Calculated properties

The P(S) defect (site 1 of 5) in a sheet of TiSn4S5Se5 (1 out of 10) was studied in r²SCAN+rVV10, where its work function φ equals 6.32 eV.
Within BEEF-vdW, the (11-20) surface of LaAlSi2 [P-3m1] (10.4 Å film) is found to have a N(E) within ~0.2 eV of EF of 0.371 states/eV per atom.
Within r2SCAN, the (10-10) MgZr6Bi2 surface [P-62m] (d_slab = 20.2 Å) is found to have a surface energy γ of 1.42 J/m².
Within PBEsol, Zr4Fe3RuCo16 [P-43m] is found to have a formation energy from the elements of -0.17 eV/atom.
Within PBEsol, the Ti(Sc) defect in YScIn2N4 [P2/m] (1 out of 4) is found to have a lattice parameter along the a axis of 5.610 Å, a unit-cell parameter b of 3.319 Å, a unit-cell parameter c of 5.746 Å, an average nearest-neighbor distance at the 6-coordinate dopant site of 2.215 Å and a ΔV/V (per-atom volumes) of -0.405 %.
A neutral Ge vacancy in La2Fe2GeSi [P4mm] (24-atom cell) was studied in r2SCAN, where its mean outward relaxation of the nearest neighbours around the defect equals 0.004 Å and its largest displacement of a host atom equals 0.165 Å.
Within r2SCAN, the Sb(Sn) defect in GeSi3C3Sn [Pm] (1 out of 4) is found to have a lattice parameter along the a axis of 5.800 Å, a unit-cell parameter b of 3.284 Å, a unit-cell parameter c of 5.924 Å, an average nearest-neighbor distance at the 4-coordinate dopant site of 2.423 Å and a ΔV/V (per-atom volumes) of 1.048 %.
The (100) surface of Mn2CrCGe [I4/mcm] (10.4 Å film) was studied in PBEsol, where its surface energy γ equals 2.41 J/m².